We ran PW6B95-D3(BJ)//ωB97X-D3(BJ) on the prereaction complex for the ligand exchange GeH2Cl2(g) + AlH3(g) → GeH3Cl(g) + AlH2Cl(g) (singlet) (remark: not checked against measurements) and found that its 298 K enthalpy referenced to the isolated reactants is -45.2 kJ mol⁻¹.
We ran PBE0-D3(BJ)//ωB97X-D3(BJ) on the complex formed between GaF3 and SiCl3 prior to the gas-phase abstraction yielding GaF2 and SiCl3F (doublet) (remark: not checked against measurements) and found that its 298 K enthalpy referenced to the isolated reactants is -49.2 kJ mol⁻¹.
We ran PBE0-D3(BJ)//ωB97X-D3(BJ) on the reactant-side complex of the gas-phase abstraction Sb(N(CH3)2)3 + NH2 = Sb(CH3NCH2)(N(CH3)2)2 + NH3 (doublet) (remark: not checked against measurements) and found that its 298 K enthalpy referenced to the isolated reactants is -74.5 kJ mol⁻¹.
We ran r2SCAN-D4//ωB97X-D3(BJ) (ωB97X-V for some structures) on the prereaction complex for the ligand exchange RuHF4(g) + AlH3(g) → RuH2F3(g) + AlH2F(g) (quartet) (remark: not checked against measurements) and found that its 298 K enthalpy referenced to the isolated reactants is -140.5 kJ mol⁻¹.
When the product complex for the gas-phase ligand-exchange reaction Ta(CH3)Cl4 + Al(CH3)3 → Ta(CH3)2Cl3 + Al(CH3)2Cl (singlet) is calculated with r2SCAN-D4//ωB97X-D3(BJ) (remark: not checked against measurements), the 298 K enthalpy referenced to the isolated reactants is -88.3 kJ mol⁻¹.
We ran PBE0-D3(BJ)//ωB97X-D3(BJ) on an intermediate of the gas-phase oxidative addition Ir(acac) + CH4 → IrH(acac)(CH3) (singlet, with both the old and the new bonds; acac: acetylacetonate) (remark: not checked against measurements) and found that its 298 K enthalpy referenced to the isolated reactants is -79.8 kJ mol⁻¹.
When the reactant complex of the gas-phase oxygen transfer NiCl2 + N2O → NiOCl2 + N2 (triplet) is calculated with ωB97M-V//ωB97X-D3(BJ) (remark: not checked against measurements), the 298 K enthalpy referenced to the isolated reactants is -32.7 kJ mol⁻¹.
When the product complex for the gas-phase ligand-exchange reaction SiCl3CH2CH3 + Zn(C2H5)2 → SiCl2(CH2CH3)2 + Zn(C2H5)Cl (singlet) is calculated with r2SCAN-D4//ωB97X-D3(BJ) (remark: not checked against measurements), the 298 K enthalpy referenced to the isolated reactants is -111.2 kJ mol⁻¹.
When the product complex for the gas-phase ligand-exchange reaction ReCl5 + BH3 → ReHCl4 + BH2Cl (triplet) is calculated with ωB97M-V//ωB97X-D3(BJ) (remark: not checked against measurements; strong spin-orbit coupling is left out), the 298 K enthalpy referenced to the isolated reactants is -118.1 kJ mol⁻¹.
When the product complex of the gas-phase protolysis Ir(CH2CHCHCH2)Cp + N2H4 → Ir(CH2CHCHCH2)(NH2NH) + CpH (singlet) is calculated with ωB97M-V//ωB97X-D3(BJ) (remark: not checked against measurements), the 298 K enthalpy referenced to the isolated reactants is 80.8 kJ mol⁻¹.
We ran PW6B95-D3(BJ)//ωB97X-D3(BJ) on the pre-reactive complex for the protonolysis reaction Ta(CH3O)3F2 + CH3OH → Ta(CH3O)4F + HF in the gas phase (singlet) (remark: not checked against measurements) and found that its 298 K enthalpy referenced to the isolated reactants is -69.2 kJ mol⁻¹.
When the prereaction complex for the ligand exchange Rh(CH3)2Cl(g) + Al(CH3)3(g) → Rh(CH3)3(g) + Al(CH3)2Cl(g) (singlet) is calculated with r2SCAN-D4//ωB97X-D3(BJ) (remark: not checked against measurements), the 298 K enthalpy referenced to the isolated reactants is -112.7 kJ mol⁻¹.
We ran ωB97M-V//ωB97X-D3(BJ) on the product complex of the gas-phase ligand exchange Hf(CH3)3F + Al(CH3)3 → Hf(CH3)4 + Al(CH3)2F (singlet) (remark: not checked against measurements) and found that its 298 K enthalpy referenced to the isolated reactants is -77.6 kJ mol⁻¹.
We ran r2SCAN-D4//ωB97X-D3(BJ) on the pre-reactive complex for the protonolysis reaction MoO2F2 + H2O2 → MoO2(OOH)F + HF in the gas phase (singlet) (remark: not checked against measurements) and found that its 298 K enthalpy referenced to the isolated reactants is -51.0 kJ mol⁻¹.
When the product complex of the gas-phase protolysis Ta(N(CH3)2)5 + CH3CH(CH3)OH → Ta(CH3CH(CH3)O)(N(CH3)2)4 + HN(CH3)2 (singlet) is calculated with PBE0-D3(BJ)//ωB97X-D3(BJ) (remark: not checked against measurements), the 298 K enthalpy referenced to the isolated reactants is -106.7 kJ mol⁻¹.
We ran PBE0-D3(BJ)//ωB97X-D3(BJ) on the post-reactive complex in the gas-phase reaction of TaH3I2 with H2 to give TaH4I and HI (singlet) (remark: not checked against measurements) and found that its 298 K enthalpy referenced to the isolated reactants is 125.0 kJ mol⁻¹.
We ran PW6B95-D3(BJ)//ωB97X-D3(BJ) on the product complex of the gas-phase protolysis Ru(MeCp)2 + HCl → Ru(MeCp)Cl + MeCpH (singlet; MeCpH: 1-methylcyclopentadiene) (remark: not checked against measurements) and found that its 298 K enthalpy referenced to the isolated reactants is 44.9 kJ mol⁻¹.
When the pre-reactive complex for the protonolysis reaction WO(OH)F3 + H2O → WO(OH)2F2 + HF in the gas phase (singlet) is calculated with r2SCAN-D4//ωB97X-D3(BJ) (remark: not checked against measurements), the 298 K enthalpy referenced to the isolated reactants is -75.0 kJ mol⁻¹.
We ran PBE0-D3(BJ)//ωB97X-D3(BJ) on the reactant complex of the gas-phase ligand exchange Ni(acac)2 + Al(CH3)2Cl → Ni(acac)Cl + Al(acac)(CH3)2 (triplet; acac: acetylacetonate) (remark: not checked against measurements; a ground state's spin is unsure) and found that its 298 K enthalpy referenced to the isolated reactants is -123.6 kJ mol⁻¹.
We ran ωB97M-V//ωB97X-D3(BJ) on the reactant complex for gas-phase abstraction from Si(OCH3)4 by atomic bromine to give Si(OCH2)(OCH3)3 and HBr (doublet) (remark: not checked against measurements) and found that its 298 K enthalpy referenced to the isolated reactants is -10.8 kJ mol⁻¹.
We ran ωB97M-V//ωB97X-D3(BJ) on the product complex of the gas-phase ligand exchange WF6 + Ga(CH3)3 → W(CH3)F5 + Ga(CH3)2F (singlet) (remark: not checked against measurements) and found that its 298 K enthalpy referenced to the isolated reactants is -74.6 kJ mol⁻¹.
We ran PW6B95-D3(BJ)//ωB97X-D3(BJ) on the reactant complex of the gas-phase oxygen transfer IrCp + N2O → IrOCp + N2 (triplet) (remark: not checked against measurements; strong spin-orbit coupling is left out) and found that its 298 K enthalpy referenced to the isolated reactants is -131.5 kJ mol⁻¹.
When the reactant complex of the gas-phase ligand exchange TiCpCl3 + AlH3 → TiHCl3 + AlH2Cp (singlet) is calculated with PBE0-D3(BJ)//ωB97X-D3(BJ) (remark: not checked against measurements), the 298 K enthalpy referenced to the isolated reactants is -96.3 kJ mol⁻¹.
We ran r2SCAN-D4//ωB97X-D3(BJ) on the reactant complex of the gas-phase protolysis Al(CH3CH(CH3)O)(CH3)2 + CH3OH → Al(CH3O)(CH3)2 + CH3CH(CH3)OH (singlet) (remark: not checked against measurements) and found that its 298 K enthalpy referenced to the isolated reactants is -85.7 kJ mol⁻¹.